Computed values

When 3C-SiC (F-43m) with P on 3.12% of the C sites (1.5×10²¹ cm⁻³) (periodic array of neutral dopants, at the undoped r2SCAN lattice, no spin-orbit coupling) is calculated with TASK on r2SCAN geometries (remark: the same calculation in HSE06 missed its lab check), the optical effective mass (undoped host with as many electrons in rigid bands) is 0.348 m_e and the unscreened plasma energy (undoped host with as many electrons in rigid bands) is 2.45 eV.

We ran HSE06 on r2SCAN geometries on slip by 1/2[1-10] on (111) in InAs (F-43m) (in the shuffle set, with 10×10²⁰ free electrons per cm³) (remark: not checked against measurements; the cell has little or no gap) and found that its unstable stacking fault energy (also relaxed sideways) is 593 mJ/m².

We ran optB88-vdW//rev-vdW-DF2 on the reaction Ir(CH2CHCH2)3(g) + 21 N2O(g) → Ir(s) + 9 CO2(g) + 9/2 H2(g) + 21 N2(g) + 3 H2O(g) (remark: this method missed its lab check, putting depositions too far uphill) and found that its electronic reaction energy is -51.53 eV, its reaction free energy with each gas at 1 bar (200 °C) is -63.75 eV, its reaction free energy with each gas at 1 bar (300 °C) is -65.95 eV and its reaction free energy with each gas at 1 bar (400 °C) is -68.19 eV.

We ran LAK ΔSCF on r2SCAN geometries on an O atom (neighbours Ga at 1.82 Å (which has 3 O), Zn at 1.92 Å (4 O), Ga at 1.95 Å (5 O); 2.71 Å from the defect) at interstitial H (charge -1; as H on metal; nearest metals Ga at 1.6 Å, Zn at 1.8 Å, Ga at 3.0 Å, Zn at 3.2 Å and Ga at 3.3 Å) in InGaZnO₄ in a low-density amorphous state at 5.24 g/cm³ (remark: not checked against measurements; a learned potential made the glass; usually not the lowest form at this charge; without the cell's charged background, about 0.2 eV higher per unit of positive charge) and found that its core-level O 1s binding-energy shift (relative to its element's mean in the defect-free film) is -0.06 eV.

When the band of the O-H stretch of weakly hydrogen-bonded OH bonded to Hf and Si (one mode per cell) at the reacting site after the step O-HfCl3* + N2H4 → O-HfCl2(NHNH2)* + HCl (earlier: HfCl4 binds at O-H and loses Cl as HCl) on α-cristobalite SiO2(101) with 4.9 single silanols per nm² (1.6 nm² cell) is calculated with r2SCAN+rVV10 (remark: the product may have lower forms), the mean length of the stretching bonds is 0.973 Å, the Cartesian force constant between the bond's two atoms (along the bond) is 44.8 eV/Å² and the hydrogen-bond length from H to O is 2.42 Å.

When a vacant Ga lattice site in monoclinic gallium oxide (octahedral Ga site, -3 charge state, free-carrier scattering neglected, defect concentration 1×10²⁰ cm⁻³) is calculated with HSE06 (partly with r2SCAN force constants) + T-matrix and Boltzmann transport (remark: the same calculation in r2SCAN missed its lab check on dopants that give free carriers; the defect's scattering is probably a little low; the longest shear waves are probably too slow; a lower structure may have been missed; this charge state may not be the stable one), the mean phonon-defect scattering rate (1 THz) is 1.2 ns⁻¹.

When the transition state for diffusion of O into the Rh(110) surface (1.6 O atoms/nm², between its most stable site on the surface and that up to 2.15 Å deep) is calculated with rev-vdW-DF2, the largest displacement of a host atom is 1.12 Å and the strain energy of the host lattice is 2.05 eV.

We ran B3LYP-D4/C-PCM with no outer waters on the [Fe(C₃H₅O₃)(H₂O)₄]2+ cation in aqueous media (octahedral, sextet, ligand bound by 1 alcohol O and 1 carboxyl O, protonated at carboxyl O; ligand, in any protonation state: L-lactate) and found that its bond length from Fe to the ligand's alcohol O is 1.844 Å, its bond length from Fe to the ligand's carboxyl O is 2.136 Å, its shortest bond length from Fe to water is 2.072 Å and its longest bond length from Fe to water is 2.105 Å.

We ran PBE0-D3(BJ)//ωB97X-D3(BJ) on the gas-phase ion-pair formation e⁻ + Ge(NMe2)3 → Ge(NMe2)2⁺ + NMe2⁻ + e⁻ (remark: not checked against measurements) and found that its thermochemical threshold energy at 0 K is 7.86 eV.

When copper on a zinc site at a coherent twin boundary (CTB) on (111) in zinc selenide (F4̄3m) (rotation-type twin, total supercell charge -1) is calculated with r²SCAN, the Bader charge of Cu (on the site nearest the fault plane) is 0.41 e, the distance from Cu to its nearest atom (on the site nearest the fault plane) is 2.411 Å, the Bader charge of Cu (far from the fault) is 0.41 e and the distance from Cu to its nearest atom (far from the fault) is 2.409 Å.

When solid Hf(C8H13O3)4 (C8H13O3 has SMILES CC([O-])=CC(=O)OC(C)(C)C) (molecular crystal, space group I41/a, Z = 2 in the primitive cell, hypothetical structure based on the Zr analogue) is calculated with rev-vdW-DF2 (remark: this method missed its lab check on differences between like compounds; probably too high, as the crystal has no thermal expansion or disorder; a very soft mode may overstate the entropy and pressure), the sublimation entropy at 298 K and 1 bar is 323 J/(mol K).

When the aqueous cleavage of the Si-Si bond of Si(BH3⁻)(SiH3)(OH)-SiH3 (a cluster model of silicon with boron) by water (model with 3 extra explicit waters, reacting directly in pure water without forming an adduct) is calculated with DLPNO-CCSD(T)/CBS//B3LYP-D4 plus ωB97M-V/SMD solvation (remark: this method missed its lab check; in ωB97M-V/SMD it lies below a neighboring minimum, so is no barrier from that side), the Gibbs energy of the second transition state relative to the separated reactants (2 H transfers, 25 °C) is 101.8 kJ/mol.

We ran r2SCAN+rVV10 on Ta(NtBu)(NEt2)3 adsorbed on a free monolayer of MoS2 (intact molecule, surface coverage 0.72 nm^-2) and found that its deformation energy of the surface is 0.00 eV, its deformation energy of the adsorbate is 0.05 eV, its interaction energy of the deformed adsorbate and surface is -1.02 eV and its nonlocal dispersion term of the adsorption energy is -0.89 eV.

We ran PBE0-D3(BJ)/SMD//B3LYP-D4 on the aqueous cleavage of the Ti-N bond of Ti(OH)3-NHTi(OH)3 (a cluster model of the oxidised surface of a nitride of Ti) by two HF (extra explicit H2O: 3, etchant: 1 mol/L, preassociated, pathway: metal binds incoming ligand first) (remark: this method missed its lab check; includes the metal's uptake of water; the metal may hold too few waters; forms with a further bridge, which can be much lower, were left out) and found that its Gibbs energy of the reactant complex relative to the separated reactants (25 °C) is -26.6 kJ/mol, its Gibbs energy of the first transition state relative to the separated reactants (Ti-F forms and H transfer, 25 °C) is -18.0 kJ/mol, its Gibbs energy of the first intermediate relative to the separated reactants (with the bond whole and a new group other than water on the metal, 25 °C) is -60.2 kJ/mol, its Gibbs energy of the second transition state relative to the separated reactants (Ti-F forms, 25 °C) is -43.1 kJ/mol, its Gibbs energy of the second intermediate relative to the separated reactants (with the bond whole and a new group other than water on the metal, 25 °C) is -87.3 kJ/mol and its Gibbs energy of the product complex relative to the separated reactants (25 °C) is -128.4 kJ/mol.

When a Fe substitutional on Si in 4H-silicon carbide (4H polytype, charge -1, spin 5/2, on the hexagonal site of Si, about C3v symmetry, nucleus: Si with 4 C at 1.84 to 1.90 Å, 3.08 Å from the atom with the most spin, mean of 6 alike) is calculated with r2SCAN on HSE06 geometries, the net spin on the atom (in its Voronoi cell) is 0.023 electrons.

We ran ωB97M-V//ωB97X-D3(BJ) on the gas-phase dissociation RuI2(CO)2⁻ → RuI2(CO)⁻ + CO (remark: not checked against measurements) and found that its dissociation energy at 0 K is 1.49 eV.

When *CHCNH₂ → *CCNH₂ + *H on the Ni/Si-terminated NiSi(111) facet is calculated with optB88-vdW//rev-vdW-DF2 (remark: the same calculation in rev-vdW-DF2 missed its lab check), the activation barrier from the adsorbed reactant is 1.90 eV and the energy of the transition state relative to the gas-phase reactant is -1.25 eV.

We ran r2SCAN+rVV10 on single W atom on S-deficient freestanding monolayer 1H-MoS₂, one S atom removed from the top surface (saddle-point geometry for through-sheet diffusion) and found that its deformation energy of the sheet is 6.79 eV.

When the fragmentation of an isolated ZnH(SiH₃) molecule into ZnH⁻ and SiH₃ upon electron attachment is calculated with B2GP-PLYP-D3(BJ)//ωB97X-D3(BJ) (remark: not checked against measurements), the thermochemical threshold energy at 0 K is 2.17 eV.

We ran RPBE//rev-vdW-DF2 on Ru(Me-amd) adsorbed on Ru(10-11) (Me-amd: N,N'-dimethylacetamidinate) (remark: the same calculation in rev-vdW-DF2 missed its lab check) and found that its formation energy (against Ru(s), CH4(g), NH3(g) and H2(g)) is 5.70 eV.

When an O atom (in CHO2; bonded to H and C) of reacted HCOOH (split into CHO2 (on Al and Ru) and H (on Ru)) on clean RuAl(110) surface (adsorbed at an areal density of 1.00/nm²) is calculated with r2SCAN ΔSCF on r2SCAN+rVV10 geometries (remark: not checked against measurements; other products may be lower), the core-level O 1s binding-energy shift (relative to O bonded to H and C in gaseous HCOOH, after adding the adsorbate-free surface's work function) is -3.23 eV, the initial-state part of the O 1s shift (relative to O bonded to H and C in gaseous HCOOH, after adding the adsorbate-free surface's work function) is 0.13 eV and the final-state (screening) part of the O 1s shift (relative to O bonded to H and C in gaseous HCOOH, after adding the adsorbate-free surface's work function) is -3.36 eV.

We ran HSE06 on r2SCAN geometries on an O atom (bonded to 2 In and 2 Zn at 1.94 to 2.17 Å) in amorphous In-Ga-Zn-O (In:Ga:Zn = 4:2:3) (defect-free, melt-quenched sample 2) (remark: such values missed their lab check; a learned potential made the glass) and found that its quadrupole coupling C_Q of ¹⁷O is 3.85 MHz.

When a superlattice of alternating rutile TiO₂ and HfO₂ layers in the (001) orientation (7 and 1 cation planes in turn, stress-free, space group Pmna, the ideal rutile cell's axes a ≤ b, single domain at 0 K and fixed strain) is calculated with r2SCAN+rVV10 with PBEsol's Born charges and ε∞ (remark: this method missed its lab check; undoped rutile TiO2 comes out much too soft), the permittivity between fields of ±1 MV/cm (normal to the layers) is 214, the polarization induced by 1 MV/cm (normal to the layers) is 18.88 μC/cm² and the energy density stored at 1 MV/cm (normal to the layers) is 8.59 J/cm³.

When gaseous H2 (name: hydrogen) is calculated with binary-encounter-Bethe (BEB) theory on Hartree-Fock orbitals with an ωB97M-V threshold (remark: not checked against measurements), the total electron-impact ionization cross section at 20 eV is 0.181 Å², the total electron-impact ionization cross section at 30 eV is 0.570 Å², the total electron-impact ionization cross section at 50 eV is 0.858 Å², the total electron-impact ionization cross section at 70 eV is 0.908 Å², the total electron-impact ionization cross section at 100 eV is 0.872 Å² and the total electron-impact ionization cross section at 200 eV is 0.669 Å².